Calculations on Ba₅Mg (P4/mmm) with HSE06 yield a cell volume per atom of 59.7 A^3/atom. With HSE06, we obtain for Hf₂Zr₂O (P4/mmm) a calculated band-gap energy of 0.00 eV. Calculations on CaCr₂S₄ (P2/m) (spins parallel) with WC yield a magnetization M of 0.86 μB per atom. With PET-MAD-S 1.6 (machine-learned potential), we obtain for Ti₂CuAl₂ (I4mm) (-2% biaxial strain in the (001) plane) a cell volume per atom of 14.7 A^3/atom.